Computed values

an N dangling bond (backed by three Ga) near the interface of HfO2 on GaN(0001) (1.2 Å into the GaN from interface 2, the N face, (000-1), of GaN against HfO2, total charge 0, reaction: N• + H2 → N-H + H) was studied in r²SCAN+rVV10 (remark: one path at one site in one model; the released atom ends up bonded, not free; not checked against measurements), where its energy change from the isolated neutral dangling bond and gaseous H2 to the initial state equals 0.78 eV and its E_TS − E(DB⁰) − E(H2, gas) equals 1.02 eV. a near-interface Si dangling bond (two C and one O back-bonds) at SiO2/3C-SiC(001) (0.7 Å into the 3C-SiC from interface 1, total charge 0, reaction: Si• + H2 → Si-H + H) was studied in r2SCAN (remark: one path at one site in one model; the same calculation in HSE06 missed its lab check), where its energy change from the isolated neutral dangling bond and gaseous H2 to the initial state equals 0.25 eV, its E_TS − E(DB⁰) − E(H2, gas) equals 0.94 eV and its reaction energy referenced to isolated reactants, with the products fully separated equals 0.89 eV.